P-43m Cu3NbS4(110) on F-43m GaAs(110) by r2SCAN+rVV10 -> work of separation 0.66 J/m², interface dipole 1.38 eV
Cs5Au2OI (Immm), 197Au Mössbauer spectrum by r2SCAN+rVV10 -> quadrupole splitting (Au) 0.18 mm/s, field gradient Vzz (Au) 1.72 ×10²¹ V/m², field gradient's asymmetry (Au) 0.17
Cu2TiTe3 (#12) by r2SCAN + SOC (remark: The undoped crystal's own electrons and holes change the coefficient by 10 μV/K or more up to 10²⁰ per cm³ at 300 K, up to 10²⁰ at 600 K and up to 10²⁰ at 900 K, and the second set's often at heavier doping and lower temperature too. Those values hang on the overlap, and on giving electrons and holes the same relaxation time. r2SCAN can close a real gap) -> undoped Seebeck coefficient (best conducting, 600 K) 3 μV/K
ZnV2O6 (Pbcn), Cl on O's site, site 8d at 0.08 0.12 0.6, in the growth that favours it most by r2SCAN with HSE06 band edges (remark: further charges may be stable) -> formation energy with Fermi level in mid gap 1.29 eV
Be2TeSe (P-4m2) by DFT-r2SCAN -> largest Pockels coefficient 0.38 pm/V, largest n3r 6.06 pm/V, largest n3r over the permittivity along the field 0.75 pm/V
PtTeSe/Cu2WS4 heterobilayer by r2SCAN+rVV10 -> interface dipole 0.084 eV
LiScO2 (#141), Mg atom occupying a Sc lattice site, in the growth that favours it most by r2SCAN with HSE06 band edges (remark: further charges may be stable) -> formation energy with Fermi level in mid gap -0.54 eV
rhombohedral GeTe(11-20) with a DyH2(110) overlayer by r2SCAN+rVV10 with HSE06 band edges (remark: this method failed a lab check: a barrier's change between two metals on one substrate; 4f levels left out) -> hole barrier 0.31 eV
Zn2InGaO5 (P63/mmc), holes by r2SCAN + SOC -> Seebeck coefficient at 900 K (doping 1e+18 per cm³) 837 μV/K, Seebeck coefficient at 900 K (doping 1e+19 per cm³) 639 μV/K, Seebeck coefficient at 900 K (doping 1e+20 per cm³) 441 μV/K, Seebeck coefficient at 900 K (doping 1e+21 per cm³) 246 μV/K
NaLiOsBr6 (#163), 189Os Mössbauer effect by r2SCAN+rVV10 -> quadrupole coupling (Os) 25.23 mm/s, field gradient Vzz (Os) 35.4 ×10²¹ V/m², field gradient's asymmetry (Os) 0.07
BaN (#2) by r2SCAN+rVV10 -> formation energy -0.66 eV/atom
CrN(100)/TlBr(110) interface by r2SCAN+rVV10 -> interface dipole -0.03 eV